Simulation summary

HSE06@PBE run on HfZrO4 in P21/c finished: calculated energy gap = 5.7 eV
PBE run on β-HfMo2O8 in C2/c, no. 15, (001) in-plane biaxial strain of -1% finished: calculated energy gap = 2.9 eV
LDA run on tetragonal cesium lanthanum tin oxide CsLaSn2O6 in I-42m, no. 121 finished: calculated energy gap = 0.9 eV
PBE run on orthorhombic Al4P2AsBi in Pmm2, no. 25, at 1.5 gigapascals finished: calculated energy gap = 0.0 eV